First-principles data

Task: estimate the DFT (r2SCAN) result for K2Nb5O8 (P4mm).
Answer: average volume per atom 14 Å3/atom

Task: estimate the DFT (r2SCAN) result for Mg2NiPt (Fm-3m).
Answer: average volume per atom 15 Å3/atom

Task: estimate the DFT (r2SCAN) result for Co2O11Te2W4 (I4/mmm).
Answer: average volume per atom 16 Å3/atom

Q: What does r2SCAN+rVV10 give for Na4SnS4 (P-421c)?
A: The average volume per atom is 23 Å3/atom.

Task: estimate the DFT (r2SCAN) result for Ti2NbTc3 (Cmmm).
Answer: average volume per atom 15 Å3/atom

Q: What does r2SCAN+rVV10 give for CrSn2O4(PO4)2 (Pbcn)?
A: The average volume per atom is 14 Å3/atom.

Q: What does DFT (r2SCAN) give for Mo3Re2W3Zr4 (P-6m2)?
A: The average volume per atom is 18 Å3/atom.

Q: What does DFT (r2SCAN) give for RhPO4 (rhodium phosphate) (Imma)?
A: The average volume per atom is 12 Å3/atom.

Task: estimate the DFT-PBEsol result for WAl2 (I4/mmm).
Answer: average volume per atom 15 Å3/atom

Q: What does DFT (r2SCAN) give for Au4C6Zr9 (I4/mmm)?
A: The average volume per atom is 16 Å3/atom.

Task: estimate the DFT (r2SCAN) result for MoC (molybdenum monocarbide) (Immm).
Answer: average volume per atom 10 Å3/atom

Task: estimate the DFT (r2SCAN) result for BaSrTi2O6 (BST50) (P4/mmm).
Answer: average volume per atom 12 Å3/atom

Task: estimate the r2SCAN+rVV10 result for Y2ZrC2 (P-3m1).
Answer: average volume per atom 19 Å3/atom

Task: estimate the r2SCAN+U result for Ni7Ga2O10 (P1).
Answer: average volume per atom 10 Å3/atom

Task: estimate the r2SCAN+rVV10 result for ClHf2Ta (R-3m).
Answer: average volume per atom 21 Å3/atom

Task: estimate the r2SCAN+rVV10 result for AgAlP2S6 (C2).
Answer: average volume per atom 20 Å3/atom